Calculated properties

Compound & System & Theory & Remark & E(+2/0) − E$_v$, 1L-WSe$_2$ [eV] & E$_{CBM}$(monolayer WSe$_2$) − ε(+2/0) [eV] & E(+2/0) − E$_V$, with E$_V$ of amorphous Al$_2$O$_3$ [eV] & Energy from the +2/0 transition level up to the amorphous Al$_2$O$_3$ CBM [eV] \\
\hline
O vacancy near the interface of amorphous Al$_2$O$_3$ on monolayer WSe$_2$ & z = 5.8 Å into a-Al$_2$O$_3$ (z = 0 at interface 1), bonding neighbors: 4 Al & HSE06+D3(BJ) & one site in one model; one charge is only metastable; an unsure charge correction; a lower structure may be missing; this method missed its lab check & 1.97 & -0.22 & 4.28 & 1.16 \\